* amorphous InGaZnO4 (cooled at 270 K/ps), Ga atom (bonded to 4 O at 1.84 to 1.89 Å), defect-free, quenched sample 8: HSE06 on r2SCAN geometries (remark: such values missed their lab check; a learned potential made the glass) quadrupole coupling C_Q of ⁷¹Ga 18.0 MHz